DFT results

We ran HSE06 hybrid DFT on the lithium tantalum niobium oxide Li2TaNbO6 (Imm2) and found that its formation energy is -2.69 eV per atom.